First-principles data

| compound | space group | functional | result |
|---|---|---|---|
| LaPdIn4 | Cmcm | r2SCAN | intraband plasma frequency Ωp 4.1 eV; root-mean-square Fermi velocity 0.69 ×10⁶ m/s; logarithmic moment ωln of the Eliashberg function 9.2 meV; root-mean-square phonon energy ħω_2 weighted by electron–phonon coupling 11 meV; Eliashberg function moment 2∫ω α²F(ω) dω 43 meV²; median phonon energy weighted by α²F(ω)/ω 9.1 meV |
| WAlB MAB phase | - | r2SCAN | intraband plasma frequency Ωp 3.5 eV; root-mean-square Fermi velocity 0.54 ×10⁶ m/s; N(EF) for both spins 0.18 per eV per atom; λep 0.25; transport electron-phonon coupling constant 0.25; phonon energy ħω where cumulative λtr(ω) reaches λtr/2 20 meV |
| Cr3Si-type Mo3Si | - | r2SCAN | intraband plasma frequency Ωp 5.8 eV; root-mean-square Fermi velocity 0.66 ×10⁶ m/s; N(EF) for both spins 0.44 per eV per atom; λep 0.43; transport electron-phonon coupling constant 0.41; phonon energy ħω where cumulative λtr(ω) reaches λtr/2 25 meV |
| Y2Ga3Si | Pmm2, no. 25 | r2SCAN | intraband plasma frequency Ωp 4.1 eV; root-mean-square Fermi velocity 0.65 ×10⁶ m/s; N(EF) for both spins 0.30 per eV per atom; λep 0.52; transport electron-phonon coupling constant 0.52; phonon energy ħω where cumulative λtr(ω) reaches λtr/2 10 meV |
| NdCoAl4 | Pmma, no. 51 | r2SCAN | intraband plasma frequency Ωp 2.0 eV; root-mean-square Fermi velocity 0.33 ×10⁶ m/s; N(EF) for both spins 0.24 per eV per atom; λep 0.26; transport electron-phonon coupling constant 0.24; phonon energy ħω where cumulative λtr(ω) reaches λtr/2 19 meV |
| D022 NbPd3 | I4/mmm, no. 139 | r2SCAN | intraband plasma frequency Ωp 4.5 eV; root-mean-square Fermi velocity 0.51 ×10⁶ m/s; logarithmic moment ωln of the Eliashberg function 17 meV; root-mean-square phonon energy ħω_2 weighted by electron–phonon coupling 18 meV; Eliashberg function moment 2∫ω α²F(ω) dω 85 meV²; median phonon energy weighted by α²F(ω)/ω 18 meV |
| Sc2AsTe | P63/mmc | r2SCAN | intraband plasma frequency Ωp 3.3 eV; root-mean-square Fermi velocity 0.42 ×10⁶ m/s; N(EF) for both spins 0.53 per eV per atom; λep 0.21; transport electron-phonon coupling constant 0.25; phonon energy ħω where cumulative λtr(ω) reaches λtr/2 24 meV |
| NiCu3 | Cmmm, no. 65 | r2SCAN | intraband plasma frequency Ωp 6.0 eV; root-mean-square Fermi velocity 0.58 ×10⁶ m/s; logarithmic moment ωln of the Eliashberg function 20 meV; root-mean-square phonon energy ħω_2 weighted by electron–phonon coupling 23 meV; Eliashberg function moment 2∫ω α²F(ω) dω 48 meV²; median phonon energy weighted by α²F(ω)/ω 22 meV |
| Hf3Ge2 | P4/mbm | PBEsol with spin–orbit coupling | intraband plasma frequency Ωp 3.4 eV; root-mean-square Fermi velocity 0.34 ×10⁶ m/s; N(EF) for both spins 0.71 per eV per atom; λep 0.39; transport electron-phonon coupling constant 0.43; phonon energy ħω where cumulative λtr(ω) reaches λtr/2 13 meV |
| ThRu | Cmcm | PBEsol with spin–orbit coupling | a-axis plasma energy 4.2 eV; plasma energy ħω_p in the b direction 2.3 eV; ωp (E ∥ c) 4.2 eV |
| 1T-Nb2CS2 | P-3m1 | r2SCAN | intraband plasma frequency Ωp 3.8 eV; root-mean-square Fermi velocity 0.57 ×10⁶ m/s; N(EF) for both spins 0.29 per eV per atom; λep 0.88; transport electron-phonon coupling constant 1.24; phonon energy ħω where cumulative λtr(ω) reaches λtr/2 15 meV |
| Ni2PdSb6 | P-31m, no. 162 | r2SCAN | intraband plasma frequency Ωp 3.7 eV; root-mean-square Fermi velocity 0.56 ×10⁶ m/s; N(EF) for both spins 0.36 per eV per atom; λep 0.24; transport electron-phonon coupling constant 0.25; phonon energy ħω where cumulative λtr(ω) reaches λtr/2 13 meV |